DFT results

crystal; symmetry; functional; remark; energy of formation [eV per atom]
rhombohedral VNiF6; R-3, no. 148; BEEF-vdW; not the ground state; -2.50
B5N2As3; R3m; r²SCAN; -; 0.12
orthorhombic InSc2Zn; Cmcm, no. 63; PET-OMAD-S (machine-learned potential); -; -0.44
orthorhombic Pt2PdBaO6; Cmmm, no. 65; GGA-PBEsol; -; -1.00